Hf2GeSb [P63/mmc]; HISS; average DOS within approximately ±0.4 eV of the Fermi level 0.360 states/eV per atom
Ti5Mo5Ge3Si3 [Cm], Hf dopant on a Ti site (HfTi) (next to 2 Ge, 2 Mo, 3 Si and 4 Ti), 1 in every 10 substituted; hybrid DFT (HSE06); energy of substitution 0.22 eV
Hf3Mn2Fe [P4/mmm], (101) face, 11.8 Å thick film; hybrid DFT (HSE06); average DOS within approximately ±0.2 eV of the Fermi level 0.320 states/eV per atom; spin polarization near the Fermi level -30.37 %; largest on-site spin moment 4.204 Bohr magnetons
EuCrO3, (001)-oriented slab, slab thickness of about 8 Å; DFT (r2SCAN) (remark: not the ground state); computed bandgap 0.00 eV
CrPS4 [C2/m], Sb dopant on a P site (SbP), 1 in every 6 substituted; MGGAC; M_tot per cell 17.95 Bohr magnetons; largest on-site spin moment 2.988 Bohr magnetons
NaGaGeO4 [I-4], neutral F in an interstitial position (F_{i}), 35 atoms per supercell, pure elements as reference; r²SCAN+D3(BJ); ΔEf -0.28 eV
Zr3N2 [R3m]; DFT (PBEsol); volume 14.2 Å3/atom
Al5PSb2As2 [P1], S dopant on a Sb site (SSb) (site 1 of 2), 1 in every 6 substituted; DFT (r2SCAN); lattice constant a 4.078 Å; unit-cell parameter b 5.806 Å; unit-cell parameter c 10.80 Å; avg. dopant–NN distance (4 neighbors) 2.469 Å; relative change in mean atomic volume -2.648 %
Ga4AlN3P2 [C2], (100) surface, 3.8 Å film; DFT (r2SCAN) (remark: doubtful: it includes the strain energy of another functional's geometry); surface energy per unit area 1.65 J/m2
Zn2In3, (100)-oriented slab, thickness ~11 Å, Ga replacing the outermost In atoms; DFT-LDA (remark: doubtful); average DOS within approximately ±0.2 eV of the Fermi level 0.464 states/eV per atom
LaTeO4F [C2/m], (010) face, 7.6 Å thick film; SevenNet-0 (machine-learned potential); surface energy per unit area 0.28 J/m2
BaPb3O4 [Pm]; rev-vdW-DF2 (remark: doubtful: the cell and its end members may not have kept one structure); mixing enthalpy with respect to Pbcm PbO and Pbcm BaO -34.53 meV atom⁻¹
HfNbSn [I4/mmm], (100) face, 8.0 Å thick film; hybrid DFT (HSE06) (remark: doubtful: it includes the strain energy of another functional's geometry); surface energy per unit area 2.14 J/m2
ScPt2Ge [Cmcm]; DFT (r2SCAN); volume 16.6 Å3/atom
Mo2Co3Si4 [Imm2]; SevenNet-l3i5 (machine-learned potential); incompressibility 169 GPa
BeZn5S3Se3 [Cm], As dopant on a S site (AsS) (site 2 of 3), 1 in every 9 substituted; DFT (r2SCAN); energy of substitution 2.62 eV